Computed values

r2SCAN+rVV10 predicts that Ga-doped m-Hf0.5Zr0.5O2 (P21/c), 18.8 cat% Ga, with 4.69% compensating O vacancies (relaxed lattice parameters and positions (zero stress), one Hf13Zr13Ga6O61 SQS, no configurational averaging) has an effective coordination number of Ga of 4.7, a mean bond length around Ga of 1.943 Å, an effective coordination number of Hf of 6.3, a mean bond length around Hf of 2.105 Å, an effective coordination number of Zr of 6.5 and a mean bond length around Zr of 2.133 Å.
r2SCAN+rVV10 gives polar orthorhombic (Pca2_1) Hf0.5Zr0.5O2, Gd on 6.25% of cation sites, Ga on 6.25% of cation sites, compensating O vacancies on 3.12% of O sites (relaxed lattice parameters and positions (zero stress), one Hf14Zr14Gd2Ga2O62 SQS, no configurational averaging) an effective coordination number of Ga of 5.2, a mean bond length around Ga of 1.978 Å, an effective coordination number of O of 3.3 and a mean bond length around O of 2.126 Å.
r2SCAN+rVV10 gives wz-GaN:Zn,Si with 12.5% Zn and 12.5% Si as percentages of all cation sites (relaxed lattice parameters and positions (zero stress), one Ga36Zn6Si6N48 SQS, no configurational averaging) an effective coordination number of Ga of 3.9, a mean bond length around Ga of 1.937 Å, an effective coordination number of Si of 3.9, a mean bond length around Si of 1.776 Å, an effective coordination number of Zn of 3.9 and a mean bond length around Zn of 2.007 Å.
r2SCAN+rVV10 predicts that calcium and zirconium co-doped GaN, hexagonal BN-like polymorph with planarity enforced, 16.7% and 16.7% of cation sites respectively (relaxed lattice parameters and positions (zero stress), one Ga32Ca8Zr8N48 SQS, no configurational averaging) has an effective coordination number of Ga of 3.7, a mean bond length around Ga of 1.989 Å, an effective coordination number of Ca of 4.8, a mean bond length around Ca of 2.294 Å, an effective coordination number of Zr of 4.5 and a mean bond length around Zr of 2.117 Å.
r2SCAN+rVV10 predicts that B-substituted wurtzite GaN (8.33% cation-site substitution) ((0001) film, biaxial strain ε = -1%, one quasi-random cation arrangement in a Ga44B4N48 cell) has an effective coordination number of Ga of 4.0, a mean bond length around Ga of 1.929 Å, an effective coordination number of B of 3.9, a mean bond length around B of 1.639 Å, an effective coordination number of N of 3.7 and a mean bond length around N of 1.879 Å.
r2SCAN+rVV10 gives layered hexagonal (held flat) GaN with O on 6.25% of the anion sites and compensating vacancies on 2.08% of the cation sites (stress-free, Ga47N45O3 cell) an effective coordination number of Ga of 3.6, a mean bond length around Ga of 1.937 Å, an effective coordination number of N of 3.5, a mean bond length around N of 1.937 Å, an effective coordination number of O of 2.8 and a mean bond length around O of 1.937 Å.
r2SCAN+rVV10 predicts that Lu-substituted wurtzite GaN (8.33% cation-site substitution) ((0001) film, biaxial strain ε = +3%, one quasi-random cation arrangement in a Ga44Lu4N48 cell) has an effective coordination number of Ga of 4.0, a mean bond length around Ga of 1.978 Å, an effective coordination number of Lu of 4.0, a mean bond length around Lu of 2.181 Å, an effective coordination number of N of 3.9 and a mean bond length around N of 1.987 Å.
r2SCAN+rVV10 gives layered hexagonal phase of GaN with a boron cation fraction of 4.17%, constrained to stay flat (relaxed lattice parameters and positions (zero stress), one Ga46B2N48 SQS, no configurational averaging) an effective coordination number of Ga of 3.4, a mean bond length around Ga of 1.918 Å, an effective coordination number of B of 3.0, a mean bond length around B of 1.521 Å, an effective coordination number of N of 3.1 and a mean bond length around N of 1.867 Å.
r2SCAN+rVV10 predicts that rutile TiO2 with 2 Ga for Ti and 1 O vacancy in 24 formula units (lowest arrangement found, stress-free, space group Amm2) (remark: not checked against measurements) has an effective coordination number of Ga of 4.9, a maximum gallium offset with respect to its site in the ideal structure of 0.26 Å and a maximum oxygen offset with respect to its site in the ideal structure of 0.15 Å.
r2SCAN+rVV10 predicts that Lu-substituted wurtzite GaN (16.7% cation-site substitution) ((0001) film, biaxial strain ε = +2%, one quasi-random cation arrangement in a Ga40Lu8N48 cell) has an effective coordination number of Ga of 4.0, a mean bond length around Ga of 1.973 Å, an effective coordination number of Lu of 4.0, a mean bond length around Lu of 2.177 Å, an effective coordination number of N of 3.8 and a mean bond length around N of 1.993 Å.
r2SCAN+rVV10 gives zinc blende GaN co-doped with 8.33% Ca and 8.33% Ge on the cation sites (relaxed lattice parameters and positions (zero stress), one Ga40Ca4Ge4N48 SQS, no configurational averaging) an effective coordination number of Ga of 4.0, a mean bond length around Ga of 1.949 Å, an effective coordination number of Ge of 3.9, a mean bond length around Ge of 1.884 Å, an effective coordination number of Ca of 4.0 and a mean bond length around Ca of 2.237 Å.
r2SCAN+rVV10 gives magnesium and hafnium co-doped GaN, hexagonal BN-like polymorph with planarity enforced, 16.7% and 16.7% of cation sites respectively (relaxed lattice parameters and positions (zero stress), one Ga32Mg8Hf8N48 SQS, no configurational averaging) an effective coordination number of Ga of 3.9, a mean bond length around Ga of 1.984 Å, an effective coordination number of Mg of 4.5, a mean bond length around Mg of 2.111 Å, an effective coordination number of Hf of 4.5 and a mean bond length around Hf of 2.090 Å.